Computed values

* Au2Al2SeTe3 [No. 5]: SevenNet-0 (machine-learned potential) lowest Γ-point phonon frequency excluding acoustic modes (imaginary reported as negative) 13.07 cm-1
* LaCu2Ga2 [P4/nmm]: HSEsol atomic volume 18 Å³ per atom